r²SCAN gives BiS₂ [C2/c] a mean distance from the S site to its first shell of neighbours of 2.698 Å. GGA-PBEsol gives In2Ge2S7 [C2/m] a mean distance from the S site to its first shell of neighbours of 2.226 Å. HSE06 predicts that BaSiS₃ [C2/m] has a mean distance from the S site to its first shell of neighbours of 2.118 Å. r²SCAN gives RbSnS2F [P21/m] a mean distance from the S site to its first shell of neighbours of 2.567 Å.